Calculated properties

r²SCAN+rVV10 with HSE06 band edges predicts that Bi1 Sb7 Te12 (space group C2/m, no. 12) has a p-type pinning level above the valence band edge of -0.49 eV and an n-type doping limit (E_CBM − E_F) of 0.16 eV.
r²SCAN with HSE06 band edges predicts that Ca6GaN5 (space group P63/mcm) has a p-type pinning level above the valence band edge of 0.77 eV and an n-type doping limit (E_CBM − E_F) of -0.98 eV.
r²SCAN+rVV10 with HSE06 band edges predicts that Br1 Cu1 Hg1 Se1 (space group Pmma, no. 51) has a p-type pinning level above the valence band edge of 0.32 eV and an n-type doping limit (E_CBM − E_F) of 0.89 eV.
r²SCAN+rVV10 with HSE06 band edges gives Janus SnSeS (space group P3m1) a p-type pinning level above the valence band edge of 0.44 eV and an n-type doping limit (E_CBM − E_F) of -0.87 eV.
r²SCAN with HSE06 band edges gives RuAl2 (space group Fddd) a p-type pinning level above the valence band edge of -1.25 eV and an n-type doping limit (E_CBM − E_F) of -0.29 eV.
r²SCAN with HSE06 band edges gives α-silicon nitride (remark: only lower bounds) a p-type pinning level above the valence band edge of -0.29 eV and an n-type doping limit (E_CBM − E_F) of 0.68 eV.
r²SCAN with HSE06 band edges gives TiSn7O16 (space group Immm) (remark: only lower bounds) a p-type pinning level above the valence band edge of 0.79 eV and an n-type doping limit (E_CBM − E_F) of -1.33 eV.
r²SCAN with HSE06 band edges predicts that ordered In₀.₁₂₅Ga₀.₈₇₅As (space group F4̄3m, no. 216) has a p-type pinning level above the valence band edge of -0.75 eV and an n-type doping limit (E_CBM − E_F) of -0.53 eV.
r²SCAN with HSE06 band edges gives CaZn₂As₂ (calcium zinc arsenide) (space group P3̄m1, no. 164) a p-type pinning level above the valence band edge of -1.09 eV and an n-type doping limit (E_CBM − E_F) of 0.29 eV.
r²SCAN with HSE06 band edges predicts that CaV₂O₆ (calcium metavanadate) (space group C2/m, no. 12) (remark: only lower bounds) has a p-type pinning level above the valence band edge of 1.98 eV and an n-type doping limit (E_CBM − E_F) of 0.38 eV.
r²SCAN with HSE06 band edges gives ZnPdF₆ (zinc palladium fluoride) (space group R3̄, no. 148) (remark: only lower bounds) a p-type pinning level above the valence band edge of -0.11 eV and an n-type doping limit (E_CBM − E_F) of -0.20 eV.
r²SCAN with HSE06 band edges gives LaCuSe₂ (lanthanum copper selenide) (space group P2₁/c, no. 14) a p-type pinning level above the valence band edge of 0.00 eV and an n-type doping limit (E_CBM − E_F) of 0.96 eV.
r²SCAN with HSE06 band edges predicts that ordered Cd₀.₂₅Zn₀.₇₅O (space group Pmn2₁, no. 31) has a p-type pinning level above the valence band edge of 0.17 eV and an n-type doping limit (E_CBM − E_F) of -1.74 eV.
r²SCAN+rVV10 with HSE06 band edges predicts that AgCuAl₂Te₄ (silver copper aluminum telluride) (space group I4̄, no. 82) (remark: only lower bounds) has a p-type pinning level above the valence band edge of -0.20 eV and an n-type doping limit (E_CBM − E_F) of 1.29 eV.
r²SCAN with HSE06 band edges predicts that CdZn4O5 (space group I-4m2) has a p-type pinning level above the valence band edge of 0.11 eV and an n-type doping limit (E_CBM − E_F) of -1.77 eV.
r²SCAN with HSE06 band edges gives delafossite CuInO2 (space group R-3m) (remark: only lower bounds) a p-type pinning level above the valence band edge of -0.41 eV.
r²SCAN with HSE06 band edges predicts that Cu2WO4 (space group P-1) has a p-type pinning level above the valence band edge of -0.03 eV and an n-type doping limit (E_CBM − E_F) of 1.12 eV.
r²SCAN with HSE06 band edges predicts that MgZn₂N₂ (magnesium zinc nitride) (space group P3̄m1, no. 164) has a p-type pinning level above the valence band edge of 0.21 eV and an n-type doping limit (E_CBM − E_F) of 0.23 eV.
r²SCAN with HSE06 band edges gives In1 O3 Si1 (space group P3̄1m, no. 162) a p-type pinning level above the valence band edge of 1.35 eV and an n-type doping limit (E_CBM − E_F) of -0.08 eV.
r²SCAN with HSE06 band edges predicts that tetragonal silver indium sulfide has a p-type pinning level above the valence band edge of 0.08 eV and an n-type doping limit (E_CBM − E_F) of -0.18 eV.
r²SCAN with HSE06 band edges gives chalcopyrite silver aluminum selenide (space group I4̄2d, no. 122) a p-type pinning level above the valence band edge of -0.17 eV and an n-type doping limit (E_CBM − E_F) of 0.80 eV.
r²SCAN with HSE06 band edges gives Hf1 O7 Si2 Sn1 (space group C2, no. 5) (remark: only lower bounds) a p-type pinning level above the valence band edge of 1.14 eV and an n-type doping limit (E_CBM − E_F) of 2.26 eV.
r²SCAN with HSE06 band edges gives Al2 Cu2 S3 Se1 (space group C2, no. 5) a p-type pinning level above the valence band edge of -0.09 eV and an n-type doping limit (E_CBM − E_F) of 1.33 eV.
r²SCAN with HSE06 band edges gives Ca2Sb2O7 (space group Imma) a p-type pinning level above the valence band edge of 0.97 eV and an n-type doping limit (E_CBM − E_F) of -0.53 eV.
r²SCAN+rVV10 with HSE06 band edges gives Ca₂BiF (calcium bismuth fluoride) (space group P2₁/c, no. 14) a p-type pinning level above the valence band edge of -0.39 eV and an n-type doping limit (E_CBM − E_F) of -0.13 eV.
r²SCAN with HSE06 band edges predicts that 4H-SiC (space group P63mc) has a p-type pinning level above the valence band edge of -0.67 eV and an n-type doping limit (E_CBM − E_F) of -1.26 eV.
r²SCAN with HSE06 band edges gives SrMgSi (strontium magnesium silicide) (space group Pnma, no. 62) a p-type pinning level above the valence band edge of -0.76 eV and an n-type doping limit (E_CBM − E_F) of -0.62 eV.
r²SCAN with HSE06 band edges gives FeAs4 (space group C2221) a p-type pinning level above the valence band edge of -0.42 eV and an n-type doping limit (E_CBM − E_F) of -0.03 eV.
r²SCAN with HSE06 band edges predicts that 10H-zinc sulfide has a p-type pinning level above the valence band edge of -0.34 eV and an n-type doping limit (E_CBM − E_F) of 0.17 eV.
r²SCAN with HSE06 band edges gives Ge1 In2 S4 (space group Pnma, no. 62) a p-type pinning level above the valence band edge of 0.12 eV and an n-type doping limit (E_CBM − E_F) of 0.18 eV.
r²SCAN with HSE06 band edges gives CaZnOS (calcium zinc oxysulfide) (space group P6₃mc, no. 186) a p-type pinning level above the valence band edge of 0.38 eV and an n-type doping limit (E_CBM − E_F) of 0.55 eV.
r²SCAN with HSE06 band edges gives Ca₂Al₂Hf₂O₉ (calcium aluminum hafnium oxide) (space group Pbcn, no. 60) a p-type pinning level above the valence band edge of 1.47 eV and an n-type doping limit (E_CBM − E_F) of 1.04 eV.